Formula & Symmetry & Theory & Remark & Energy of mixing from SnSi3Ge4 and SnPb3Ge4 in the I-42m structure [meV/atom] \\
\hline
SnPb2SiGe4 & I-4 & optB88-vdW & doubtful: it includes the strain energy of another functional's geometry & 16.00 \\